{"formula": "Hf2TiN2", "sg": "C2/m", "case": "(001) surface, 22.5 Å film", "xc": "r²SCAN", "nearest-neighbor distance averaged over all atoms [Å]": 2.084, "slab thickness between the outermost nuclei [Å]": 21.20, "smallest interatomic separation [Å]": 1.883}
{"formula": "Ge2Pt7Zr(100)", "sg": "I4/mmm, no. 139", "case": "4.0 Å thin film", "xc": "r²SCAN", "nearest-neighbor distance averaged over all atoms [Å]": 2.532, "slab thickness between the outermost nuclei [Å]": 2.376, "smallest interatomic separation [Å]": 2.471}